Calculated properties

We ran r2SCAN+rVV10 on C8H8FNO (Cc) and found that its principal EFG component Vzz at the O site is -15.0 ×10²¹ V/m², its O quadrupolar asymmetry parameter ηQ is 0.33, its O quadrupolar coupling magnitude is 9.30 MHz, its highest nuclear quadrupole resonance frequency of oxygen is 2.73 MHz, its principal EFG component Vzz at the N site is -6.11 ×10²¹ V/m² and its N quadrupolar asymmetry parameter ηQ is 0.54. When Mg2ZrSn (P4/mmm) is calculated with r2SCAN meta-GGA, the wavelength of the reflectance dip is 410 nm and the dip reflectance is 43 %. We ran r2SCAN meta-GGA on SrHf15O31 (P1) and found that its volume is 12.0 Å3/atom. When NiPt5 (C2/m) is calculated with r2SCAN meta-GGA, the enthalpy of formation is -0.05 eV/atom. We ran r2SCAN+U on Sr3MnFeO7 (I4mm) and found that its basal-plane hole effective mass is 0.38 m_e and its hole eff. mass (c direction) is 1.7 m_e. We ran r2SCAN meta-GGA on Tl2MgPu3O12 (C2/m) and found that its enthalpy of formation is -2.24 eV/atom. We ran r2SCAN meta-GGA on lanthanum yttriate (P21/m) and found that its conduction-band effective mass is 0.67 m_e. When TiNbSnN (P-6m2) is calculated with r2SCAN meta-GGA, the enthalpy of formation is -0.92 eV/atom. When Fe4CuAl5 (P4/mmm) is calculated with r2SCAN meta-GGA, the nearest-neighbour Fe–Al distance is 2.49 Å and the nearest-neighbour Cu–Al distance is 2.58 Å. When C26H24CoN2O12 (P-1) is calculated with r2SCAN+rVV10, the enthalpy of formation is -0.45 eV/atom. We ran r2SCAN meta-GGA on Bi3Mg2Nb3O14 (R-3m) and found that its G is 82.5 GPa, its Young modulus is 211 GPa, its ν is 0.28, its mass per unit volume is 6.94 g/cc, its bulk modulus of elasticity is 159 GPa and its A^U is 0.04. When Rb8Sb2Se (Immm) is calculated with r2SCAN+rVV10, the principal EFG component Vzz at the Sb site is -5.72 ×10²¹ V/m², the Sb quadrupolar asymmetry parameter ηQ is 0.39, the Sb quadrupolar coupling magnitude is 75.1 MHz, the highest nuclear quadrupole resonance frequency of antimony is 21.9 MHz, the principal EFG component Vzz at the Se site is 6.90 ×10²¹ V/m² and the Se quadrupolar asymmetry parameter ηQ is 0.11. We ran r2SCAN meta-GGA on La2RhIrAs2O2 (P-4m2) and found that its G is 51.8 GPa, its Young modulus is 133 GPa, its ν is 0.29, its mass per unit volume is 8.62 g/cc, its bulk modulus of elasticity is 103 GPa and its A^U is 0.63. We ran r2SCAN meta-GGA on Sc6AlTe2 (P-62m) and found that its small-sphere absorption in water over the 400–700 nm range is 21 μm²/μm³ and its small-sphere absorption in water over the 700–1350 nm range is 6.0 μm²/μm³. When SrAg3Al (Cmcm) is calculated with r2SCAN meta-GGA, the g(EF) is 0.37 per eV per atom. When YbPtIn2 (Cmcm) is calculated with r2SCAN meta-GGA, the mean Bader effective charge QB of Yb is 1.41 e, the mean Bader effective charge QB of Pt is -1.60 e and the mean Bader effective charge QB of In is 0.10 e. When Y3CoIn3Si2 (P-62m) is calculated with r2SCAN meta-GGA, the principal EFG component Vzz at the Y site is 1.43 ×10²¹ V/m², the Y quadrupolar asymmetry parameter ηQ is 0.84, the principal EFG component Vzz at the Co site is 5.63 ×10²¹ V/m², the Co quadrupolar asymmetry parameter ηQ is 0.00, the Co quadrupolar coupling magnitude is 57.2 MHz and the highest nuclear quadrupole resonance frequency of cobalt is 12.3 MHz. We ran r2SCAN shifted to the HSE06 gap on NaEr(SO4)2 (P21/m) and found that its refractive index in the long-wavelength limit is 1.62, its high-frequency relative permittivity is 2.63, its n at 589 nm is 1.63, its long-wavelength birefringence is 0.053, its 589 nm birefringence is 0.056 and its V-number is 79. When La4Pd7Au (P-1) is calculated with r2SCAN meta-GGA, the plasma frequency ωp is 2.22 eV, the r.m.s. Fermi speed is 3.01 ×10⁵ m/s, the electrical resistivity times electron MFP is 33.1 ×10⁻¹⁶ Ω m², the smallest principal plasma frequency is 1.80 eV, the maximum plasma frequency is 2.57 eV and the ρλ product along the best axis is 25.1 ×10⁻¹⁶ Ω m². We ran r2SCAN meta-GGA on LaPtGeSi2 (I4mm) and found that its La 5d electron count per atom (filled states) is 2.1, its La 5d-band center vs. EF (occupied states) is -3.61 eV, its La 4f electron count per atom (filled states) is 0.2, its La 4f-band center vs. EF (occupied states) is -1.88 eV, its Pt 5d electron count per atom (filled states) is 8.9 and its Pt 5d-band center vs. EF (occupied states) is -4.86 eV. We ran r2SCAN meta-GGA on NbMo2Cr (F-43m) and found that its g(EF) is 0.46 per eV per atom. When Sc2CoPt (P4/mmm) is calculated with r2SCAN meta-GGA, the energy width ΔE of the hyperbolic window is 0.00 eV and the mean imaginary dielectric constant ε₂ due to interband transitions at wavelengths of 800 to 2500 nm is 15. When LiCmSiO4 (P21/c) is calculated with r2SCAN meta-GGA, the total magnetic moment is 0.00 μB per formula unit. When LiAg2CuBr4 (Pmn21) is calculated with r2SCAN+rVV10, the valence-band separation Ev1 − Ev2 is 0.00 eV. When RbTcF6 (R-3m) is calculated with r2SCAN meta-GGA, the basal-plane hole effective mass is 9.7 m_e and the hole eff. mass (c direction) is 14 m_e. We ran r2SCAN+SOC on Hf4Co3Ni (R-3m) and found that its local orbital moment on Ni for spin quantisation along the c axis is 0.052 μ_B and its Ni orbital moment for magnetization along the a axis is 0.048 μ_B. We ran r2SCAN meta-GGA on α-silver vanadium trioxide and found that its ratio of bulk modulus to shear modulus is 4.27, its longitudinal sound velocity is 3.39 km s⁻¹, its S-wave velocity VS is 1.43 km s⁻¹, its mean sound velocity vm is 1.62 km s⁻¹, its Debye temperature (ΘD) is 198 K and its minimum phonon thermal conductivity is 0.59 W m-1 K-1. We ran r2SCAN meta-GGA on Zr4GeP2 (Cmcm) and found that its reflectance at a wavelength of 450 nm is 44 %, its reflectance at a wavelength of 550 nm is 43 %, its reflectance at a wavelength of 633 nm is 49 % and its reflectance at a wavelength of 650 nm is 50 %. We ran r2SCAN+rVV10 on AgCl2F2 (P4/mbm) and found that its enthalpy of formation is -0.81 eV/atom. We ran r2SCAN+rVV10 on Rb2MnZr2Se6 (C2/m) and found that its separation of the two highest valence bands in the VBM spin channel is 0.04 eV. When Na2Fe(SO4)F3 (P21/m) is calculated with r2SCAN+U, the site-averaged Fe spin moment (incl. induced contributions) is 5 μ_B. When double perovskite LiLa2MoO6 is calculated with r2SCAN+U, the G is 51.7 GPa, the Young modulus is 133 GPa, the ν is 0.28, the mass per unit volume is 6.27 g/cc, the bulk modulus of elasticity is 98.1 GPa and the A^U is 0.60.